Computed values

## ordered Ba0.5Ca0.5I2 in P212121, #19
HSEsol results
volume per atom: 41.0 Å3/atom

## B1 H1 Mo2 in I4/mcm, #140
r2SCAN results
incompressibility: 295 GPa

## silver gold iodide AgAu4I5 in I-42m, #121
HSE06+D3 results
formation enthalpy: 0.00 eV atom⁻¹

## Hf2Co2In in Cmmm
r2SCAN results
volumetric mass density: 11.24 g cm⁻³
E_compound − E_competing phases: 69 meV atom⁻¹
E_coh: 5.21 eV atom⁻¹
density of states at the Fermi energy: 0.48 per eV per atom

## ZnFeOF3 in Cc
r2SCAN+U results
volumetric mass density: 4.75 g cm⁻³
E_compound − E_competing phases: 19 meV atom⁻¹

## sodium copper aluminum oxide NaCuAl2O4 in P-3m1, #164
r2SCAN results
formation enthalpy: -2.54 eV atom⁻¹

## Ca2 Cl1 P3 in C2/c, #15
r2SCANh results
volume per atom: 26.5 Å3/atom

## Cu1 Fe1 O5 S1 in C2/c, #15
r2SCAN+U results
volume per atom: 11.2 Å3/atom